| compound | symmetry | system | functional | remark | highest phonon wavenumber at q = 0 (without LO–TO splitting) [cm⁻¹] |
|---|---|---|---|---|---|
| YPt2Zn | P4/mmm | - | N12 | without LO-TO splitting | 210 |
| pyrite-type SiN2 | - | uniaxial strain ε = +1.5% along [110] | r2SCAN+D3(BJ) | without LO-TO splitting | 1024 |
| Ta3FeRh2 | P4/mmm | - | GGA-PBEsol | without LO-TO splitting | 197 |
| NOClF4 | I4cm | 4.5 GPa | PET-OMAD-S+D3(BJ) (machine-learned potential) | without LO-TO splitting | 2232 |
| Ba3Ca2Bi2O2 | P-4m2 | on the lattice of Sr3Ca2Bi2O2 | HSE | without LO-TO splitting | 393 |
| Pb2In2O5 | P4/mmm | in the Ba2In2O5 lattice | HSE | without LO-TO splitting | 664 |
| Ba4SiGe | R-3m | - | PET-OMAD-S (machine-learned potential) | without LO-TO splitting | 170 |
| CsRbZnSe | F-43m | - | GGA-PBEsol | without LO-TO splitting | 91 |
| Ti6InBi | Pm-3 | - | N12 | without LO-TO splitting | 279 |
| InAlP2 | Pmm2 | - | GGA-PBEsol | without LO-TO splitting | 440 |
| ZrSn2S6 | R-3 | - | DFT-LDA | without LO-TO splitting | 329 |
| WRu2Ni | P4/mmm | - | GGA-PBEsol | without LO-TO splitting | 235 |
| KTlPb2Cl6 | R3 | - | GGA-PBEsol | without LO-TO splitting | 234 |
| BaAlCuAs2 | I-4m2 | - | GGA-PBEsol | without LO-TO splitting | 341 |
| GaAl3N2Bi2 | Cmm2 | - | MACE-MPA-0 (machine-learned potential) | doubtful: it relaxed to a cell whose proportions differ from the given one's by over 8%; without LO-TO splitting | 663 |
| CaBi2O4 | R-3m | - | r2SCAN+rVV10 | without LO-TO splitting | 699 |
| Sc2PtPd | Fm-3m | - | GGA-PBEsol | without LO-TO splitting | 251 |
| Zn4STe3 | Amm2 | - | r²SCAN | without LO-TO splitting | 263 |
| SrMgLaIn | P4mm | - | GGA-PBEsol | without LO-TO splitting | 175 |
| Ti2PtAl3 | P3m1 | - | GGA-PBEsol | without LO-TO splitting | 356 |
| IrRhZnAl | F-43m | -1.6% biaxial strain in the (110) plane | r²SCAN | without LO-TO splitting | 343 |
| Ca3MgCu2 | P4/mmm | -1% biaxial strain in the (100) plane | r²SCAN | without LO-TO splitting | 214 |
| Cu3Au-type Mn3Ge | - | (001) biaxial strain, ε = -2% | PET-OMat-S (machine-learned potential) | without LO-TO splitting | 316 |
| Cu2CdGeSSe3 | Cm | 4 GPa | PET-MAD-S 1.6 (machine-learned potential) | without LO-TO splitting | 357 |